SmTlTe2 (R-3m): theory against experiment

Lattice constant a
- calculated, DFT (PBEsol): 4.483 Å
- lab: 4.52 Å (α-NaFeO2 type)

Density
- calculated, r2SCAN+rVV10: 7.22 g/cm³
- calculated, DFT (PBEsol): 7.438 g/cm³
- calculated, r2SCANh: 7.03 g/cm³
- lab: 7.08 g/cm³ (α-NaFeO2 type, X-ray density)

Lattice constant c
- calculated, DFT (PBEsol): 23.47 Å
- lab: 24.24 Å (α-NaFeO2 type)